Computed values

vdW-DF-C09 gives WS2O in P4/mmm a bulk modulus of 139 GPa.
GW (G0W0 from r2SCAN) gives a Sn-on-Si substitution in ZnSiO₃ in Ibam (Sn doping level: 8.33%) a calculated widest band gap in the vicinity of the Fermi level of 5.862 eV and a calculated occupied-unoccupied gap of 5.862 eV.
GGA-PBEsol predicts that RbKZnSi in Amm2 has a v_t (polycrystal) of 1.695 km s⁻¹ and a Debye characteristic temperature from elastic data of 178.6 K.
r²SCAN gives neutral antisite Y on the La sublattice in La₂YO₃ in P-3m1 (vs. pure elements, 24 atoms/cell) a formation energy of 0.26 eV.
GGA-PBEsol gives Ta₄NbMo in Amm2 an atomic volume of 17.1 Å3/atom.
GGA-PBEsol gives a neutral vacant Hf site (8-fold site) in Hf₃Rh₄In in R-3m (vs. pure elements, 32 atoms/cell) a formation energy of 2.82 eV.
r2SCAN+rVV10 predicts that Cs2PbCl2At2 in I4/mmm has a calculated widest band gap in the vicinity of the Fermi level of 2.672 eV and a calculated occupied-unoccupied gap of 2.672 eV.
rev-vdW-DF2 gives Ru2PtNiAl4 in P4/mmm an average DOS within approximately ±0.2 eV of the Fermi level of 0.277 states/eV per atom.
OFR2 predicts that a neutral Sc self-interstitial in BaScB₂O₆ in R-3 (vs. pure elements, 30 atoms/cell) (remark: doubtful: it includes the strain energy of another functional's geometry) has a formation energy of -8.45 eV.
r²SCAN gives a Ga-on-Cd substitution in ordered Mg₀.₇₅Cd₀.₂₅S in P-43m (sublattice concentration 1/8) a substitution energy E_sub of 1.48 eV.
GGA-PBEsol predicts that a La₂C₂O(0 1 0) slab in C2/c (t_film = 6.4 Å) has a vacuum work function of 1.96 eV.
SOGGA gives Sc₃Sb₂Te in C2/c an average DOS within approximately ±0.4 eV of the Fermi level of 0.447 states/eV per atom.
HSEsol predicts that a SrPd₂Si₂(1 0 0) slab in I4/mmm (t_film = 6.4 Å) has a vacuum work function of 3.60 eV.
SevenNet-0 (machine-learned potential) gives a NpIrSn(10-10) slab in P-62m (t_film = 19.0 Å) a surface energy of 0.93 J m⁻².
HISS gives a thin (010)-oriented layer of Mg₂Zn₃Al₂ (~10 Å thick, indexed on the ordered crystal's axes) a calculated bandgap energy of 0.00 eV.
rVV10 predicts that a 2D sheet of AlGeTe₃ in P-31m (1L nanosheet) has an average electron effective mass of 0.09 mₑ.